Computed values

Q: What does r2SCAN+rVV10 give for the Ga2Se3 analogue of monolayer α-In2Se3 (ε_xx = ε_yy = -1%, geometry optimized from a polar structure, bottom metal CN = 4, top metal CN = 6) (remark: not checked against measurements)?
A: The min. Ga-Se bond length (Ga CN 4) is 2.32 angstrom, the d_max(Ga–Se) for 4-coordinated Ga is 2.45 angstrom, the min. Ga-Se bond length (Ga CN 6) is 2.49 angstrom and the d_max(Ga–Se) for 6-coordinated Ga is 2.69 angstrom.